Simulation summary

r2SCAN+U predicts that Na3MnNbO5 (P-1, no. 2) has a calculated direct band gap of 2.62 eV.

r²SCAN gives NaSc3O2N2 (R-3m) a calculated direct band gap of 2.51 eV.

HSE predicts that Li6PN (R-3m, no. 166) has a calculated direct band gap of 2.06 eV.

HSE gives ScNbF6 (Fm-3m, no. 225) a calculated direct band gap of 1.92 eV.